Formula  Space group  Functional  Result
orthorhombic BeAlBO4  Cmcm  r2SCAN  elastic shear modulus 189 GPa; modulus of elasticity in tension 456 GPa
cubic Ti6MnGe (titanium manganese germanide)  F4132  r2SCAN  formation energy per atom -0.2 eV atom⁻¹